First-principles data

AsB₂N (#115) | GFN1-xTB (tight binding) | computed band gap: 2.05 eV